Simulation summary

1. ordered MoAs1.5P0.5 (Cm): r2SCAN, with independent particles film's extinction coefficient k at 365 nm 2.53, film's refractive index n at 365 nm 4.41
2. alpha-Na2UO4: r2SCAN formation energy -2.82 eV/atom; vs observed: formation enthalpy = -1897.3 kJ/mol (α, 298.15 K, solution calorimetry)
3. Ta3SiC (Cmcm): r2SCAN volume 14.2 Å³/atom
4. ordered Hf0.5Zr0.5(10-11) slab (P-6m2): r2SCAN surface energy 1.97 J/m2